## NbPt3Al2(101) surface in #123, 8.2 Å film
GGA-PBEsol results
density of states within about 0.2 eV of the Fermi level: 0.457 states/eV per atom

## Au2Zn2Al, (010)-cut slab, about 14 Å thick (on the ordered crystal's own axes), with Pd for the outermost Au
HSE results
remark: doubtful: the cells may differ in a second way, such as a distortion that only some of them made, so their differences needn't come from the stated change
density of states within about 0.2 eV of the Fermi level: 0.253 states/eV per atom